Simulation summary

3C-SiC:Se (F-43m, [Se] = 3.0×10²¹ cm⁻³, 6.25% of C sites), neutral dopants in a periodic supercell, undoped r2SCAN lattice parameters, without SOC / r2SCAN (remark: not checked against measurements) / no. of mobile electrons per dopant atom: 2
orthorhombic MgZnO$_2$ (Pmc2₁) doped with Ga at 3.12% of the Zn sites, i.e. 6.6×10²⁰ Ga per cm³, ordered alloy, periodically repeated neutral dopants, lattice constants fixed at the undoped r2SCAN values, no SOC / TASK on r2SCAN geometries (remark: not checked against measurements) / no. of mobile electrons per dopant atom: 1
anatase TiO2 (I41/amd) with F on 0.781% of the O sites (4.6×10²⁰ cm⁻³), periodic array of neutral dopants, at the undoped r2SCAN lattice, no spin-orbit coupling / TASK on r2SCAN geometries (remark: not checked against measurements) / no. of mobile electrons per dopant atom: 1
P3̅m1 HfS$_2$ with Br at 3.1×10²⁰ cm⁻³ on 1.04% of S sites, non-SOC calculation, bulk layered phase, ordered array of charge-neutral dopants, undoped lattice constants from r2SCAN+rVV10 / LAK on r2SCAN+rVV10 geometries (remark: not checked against measurements) / no. of mobile electrons per dopant atom: 1
crystalline BP (F-43m) containing 6.25 Sn_B impurities per hundred B sites (2.7×10²¹ cm⁻³), neutral dopants in a periodic supercell, undoped r2SCAN lattice parameters, without SOC / r2SCAN (remark: not checked against measurements) / no. of mobile electrons per dopant atom: 1
bulk ZnO (P63mc) in which titanium occupies 6.25% of the zinc positions (impurity density 2.6×10²¹ cm⁻³), periodic array of neutral dopants, undoped r2SCAN lattice, site symmetry m, no SOC / LAK on r2SCAN geometries (remark: not checked against measurements; another form is close in energy, and other methods may prefer it; one dopant per cell can't show mixed charge states) / no. of mobile electrons per dopant atom: 1
R3m InGaZnO4 with 11.1% of the Zn atoms replaced by B (1.4×10²¹ cm⁻³), crystal with Ga and Zn in separate layers, periodic array of neutral dopants, at the undoped r2SCAN lattice, site symmetry m, no spin-orbit coupling / r2SCAN (remark: not checked against measurements; another form is close in energy, and other methods may prefer it) / no. of mobile electrons per dopant atom: 1
Y-substituted ZnO (P63mc, Zn-site dopant fraction 1.39%, dopant density 5.9×10²⁰ cm⁻³), neutral dopants in a periodic supercell, undoped r2SCAN lattice parameters, without SOC / r2SCAN (remark: not checked against measurements) / no. of mobile electrons per dopant atom: 1